DFT results

optB88-vdW//rev-vdW-DF2 run on elementary step CH2CH2OH* + * → CHCH2OH* + H* on Co(0001) (remark: not checked against measurements) finished: reaction energy (each species adsorbed separately) = -0.12 eV
optB88-vdW//rev-vdW-DF2 run on the reaction CHC(O)O* → CC(O)O* + H* on Mo(110) (remark: not checked against measurements) finished: reaction energy (each species adsorbed separately) = -0.22 eV
r2SCAN+rVV10 run on otherwise H-covered Si(001)-2×1, reaction BCl3(g) → BCl2* + Cl* (dissociative adsorption) at neighbouring atoms of two dimers in one row (bare Si and bare Si), 2.36 nm² cell (remark: not checked against measurements) finished: reaction energy (from the separated reactants to the product) = -2.56 eV
RPBE//rev-vdW-DF2 run on CNH* → CN* + H* on the Si-terminated Mo5Si3(110) surface (remark: not checked against measurements) finished: reaction energy (each species adsorbed separately) = -0.45 eV
r2SCAN+rVV10 run on clean TiN (100) facet, reaction [C2H3O2]* + Mo(PhEt)2 → [C2H3O2]Mo(PhEt)* + PhEt (Mo(PhEt)2 = bis(ethylbenzene)molybdenum) at a full inhibitor layer of acetic acid (bound by AcOH → C2H3O2* + ½ H2; 5.6 per nm²), less one molecule per cell,, in-plane cell area 1.78 nm² (remark: not checked against measurements) finished: reaction energy (from the separated reactants to the adsorbed products) = -1.20 eV, reaction energy (from the separated reactants to the separated products) = -0.79 eV
r2SCAN+rVV10//rev-vdW-DF2 run on CHCCCHCHC* → CCHCHC* + CHC* on Ir(211) precovered with 5.5 O atoms/nm², slab cell with a surface area of 1.09 nm² (remark: not checked against measurements) finished: reaction energy (each species adsorbed separately) = -0.84 eV
HSE06-D3(BJ)//r2SCAN+rVV10 with a ωB97M-V cluster correction run on 2×1-reconstructed Si0.5Ge0.5(100) surface, one Cl per dimer atom, etch step (*Si)GeCl3 + *Si-Cl → *Si-*Si + GeCl4(g), where the two that stay were already bonded before the step (GeCl4 leaving, with a neighbour's Cl; once the site has reacted with 2 Cl2), initial first coordination shell of one Ge: Cl at 2.17, 2.17, 2.17 Å and Si at 2.52 Å, in-plane cell area 1.22 nm² (remark: r2SCAN+rVV10 missed its lab check on desorption; includes the strain of a crowded layer; one random arrangement of the alloy) finished: reaction energy (to the separated products) = 0.42 eV, desorption energy of the gaseous product = 0.39 eV
rev-vdW-DF2//r2SCAN+rVV10 run on model SiOCH: methylated a-SiO2, 2.8 Si-CH3 nm⁻², 1.4 OH nm⁻², reaction O-[C4H12NSi]* + Ta(NMe2)5 → O-Ta(NMe2)4* + [C4H12NSi]NMe2 (Ta(NMe2)5 = pentakis(dimethylamido)tantalum) at a full inhibitor layer of bis(dimethylamino)dimethylsilane (bound by SiMe2(NMe2)2 + H* → SiC4H12N* + C2H7N; 0.7 per nm²), in-plane cell area 1.45 nm² (remark: not checked against measurements; one patch of a glass that a learned potential made; the slab may have a lower form) finished: reaction energy (from the separated reactants to the adsorbed products) = -0.31 eV, reaction energy (from the separated reactants to the separated products) = -0.30 eV